First-principles data

r²SCAN run on SrTaIr2Al (I-4m2) finished: intraband plasma frequency = 3.27 eV, √⟨v_F²⟩ = 3.49 ×10⁵ m/s, resistivity–mean free path product (ρλ) = 17.0 ×10⁻¹⁶ Ω m², minimum plasma frequency = 3.20 eV, maximum plasma frequency = 3.31 eV, ρ0λ along the best axis = 16.5 ×10⁻¹⁶ Ω m²
r²SCAN run on K2Zr(BO3)2 (R-3m) finished: energy separation between the two highest valence bands = 0.30 eV
r²SCAN run on Co₂Ni₂Pt₇ (P-1, #2) finished: ΔHf = -0.11 eV/atom
r²SCAN run on Ta₅Rh (C2/m, #12) finished: unscreened Drude plasma energy = 5.51 eV, lowest principal unscreened plasma frequency = 4.81 eV, lowest bulk plasmon energy = 22.47 eV, −ε1/ε2 at 633 nm = 0.29, solar absorptance at zero transmittance = 34 %, fraction of daylight transmitted by a 10-nm-thick film = 17 %
r²SCAN run on Sr₂Rh₄SnSb₃ (P-4m2, #115) finished: log-log slope of magnetic moment versus volume = 5.11, hydrostatic bulk modulus = 101 GPa
r²SCAN run on Heusler Pd₂HfSn finished: DOS at the Fermi level = 0.38 per eV per atom
r2SCAN+rVV10 run on C₅H₁₀Cl₃MoO₂ (P-1, #2) finished: band gap pressure coefficient = -15.4 meV/GPa, calculated band-gap deformation potential dE_g/d ln V = 0.18 eV, calculated volume deformation potential of the minimum direct band gap = 0.58 eV, log-log slope of magnetic moment versus volume = 0.03, hydrostatic bulk modulus = 11.4 GPa
r²SCAN run on BaN₂ (I4/mmm, #139) finished: calculated electronic band gap = 0.00 eV